Computed values

DFT-HSE06 run on La5LuO9 (R3) finished: calculated band gap = 5.44 eV
PET-OMat-S (machine-learned potential) run on ordered Si0.5Ge0.5 (P-3m1) finished: lowest ω_opt(Γ) (< 0 if imaginary) = 56.29 1/cm
mBJ run on Ag3VO4 (P-1), +3% biaxial strain in the (001) plane, other dimensions held (remark: doubtful) finished: electron effective mass m* = 1.69 m_0
DFT-PBE run on wurtzite zinc monoselenide, +3% equibiaxial strain in (0001) finished: electron effective mass m* = 0.08 m_0 [lab value: unstrained ZnSe (F-43m): electron mass 0.1451 m_e (polaron mass, cyclotron resonance)]
DFT-PBEsol run on Cd4SnGeSi2N8 (P1), on the lattice of Zn4SnGeSi2N8 finished: calculated band gap = 1.74 eV
PET-OMat-S (machine-learned potential) run on HfMoN2 (P-3m1), -1.6% biaxial strain in the (10-10) plane finished: volume = 10.8 A^3/atom
PBE0@PBE run on InBN2 (P3m1) finished: calculated Eg^dir = 2.543 eV
mBJ run on Pb4S3Se (P2/c) (remark: doubtful) finished: electron effective mass m* = 0.22 m_0